| Formula | System | Functional | Remark | Result |
|---|---|---|---|---|
| gaseous IrO(hfac)(CO) | hfac: hexafluoroacetylacetonate | PBE0-D3(BJ)//ωB97X-D3(BJ) | the singlet is spin-contaminated, so the true gap may be twice this; strong spin-orbit coupling is left out | ΔE(triplet → singlet) 27.6 kJ mol⁻¹ |
| TaBr5 + SiHCl → Ta(SiHBrCl)Br4 (insertion, gas phase) | - | ωB97X-D3(BJ) | the bond is only partly broken in the product | entropy of reaction at 298 K and 1 bar -167.8 J/(mol K); ΔZPE_rxn 11.0 kJ mol⁻¹ |
| the reactant complex of the gas-phase ligand exchange Nb(CH3)3F2 + Al(CH3)3 → Nb(CH3)4F + Al(CH3)2F | singlet | ωB97M-V//ωB97X-D3(BJ) | not checked against measurements | relative enthalpy at 298 K (vs. separated reactants) -60.5 kJ mol⁻¹ |
| fluorine transfer from adsorbed SiClF to the Si-terminated HfSi(210) surface (b < c < a setting) to form adsorbed SiCl | - | harmonic transition-state theory on optB88-vdW//rev-vdW-DF2 | the same calculation in rev-vdW-DF2 missed its lab check on barriers | log10 kf(200 °C) in s⁻¹ 9.3; log10 kf(300 °C) in s⁻¹ 10.0; log10 kf(400 °C) in s⁻¹ 10.4; base-10 logarithm of the per-site reverse rate constant in s⁻¹ at 300 °C and unit coverages 7.2 |